{"formula": "Sr₂AuN", "sg": "R3̄m", "case": "(112̄0) surface plane, 7.6 Å film", "xc": "DFT-LDA", "ionization energy [eV]": 3.04}
{"formula": "ε-FeSi-type nickel monosilicide", "case": "(001) surface plane, 8.9 Å film", "xc": "BLYP", "density of states within about 0.2 eV of the Fermi energy [states/eV per atom]": 0.310}
{"formula": "SnGeSi₂Se₈", "sg": "C2", "case": "neutral missing Sn atom (v_Sn), 48-atom cell", "xc": "r2SCAN+D3(BJ)-ATM", "total spin magnetic moment of the cell [μB]": 2, "largest atomic spin magnetic moment [μB]": 0.371}
{"formula": "MoNi₅", "sg": "P6̄2m", "case": "(101̄0) surface plane, 11.3 Å film", "xc": "r2SCAN+rVV10", "E_surf [J m-2]": 3.02}
{"formula": "InCrO₂", "sg": "R3̄m", "case": "(112̄0) surface plane, 7.5 Å film", "xc": "r²SCAN", "magnetic moment per atom [Bohr magnetons per atom]": 0.75}
{"formula": "Mg₄Pt₄ZnIn₃", "sg": "P4̄3m", "xc": "vdW-DF-cx", "density of states within about 0.4 eV of the Fermi energy [states/eV per atom]": 0.414}
{"formula": "Ti₂FeIr₂PdZnGa", "sg": "I2₁2₁2₁", "xc": "HSE", "magnetic moment per atom [Bohr magnetons per atom]": 0.24}
{"formula": "MgVN₂", "sg": "R3̄m", "case": "(101̄0) surface plane, 4.2 Å film", "xc": "r²SCAN", "work function Φ [eV]": 4.23}